HSE06 on r2SCAN+rVV10 geometries predicts that La_Hf–V_O complex at the 180° (100) domain wall in orthorhombic Pca2_1 HfO$_2$ (tetragonal distortion in phase across the boundary, polar layers not offset, net charge +1, pair at nonpolar parent coordinates (0.5, 0, 0.5) and (0.25, -0.25, 0.75), O site of coordination number 3, 51 Å² of boundary per pair) (remark: not checked against measurements; the defect's form is only metastable; uncorrected for its images' field, which can attract the wall; the defect changes its form as the wall passes) has a size of its energy difference between the two domains of 0.427 eV.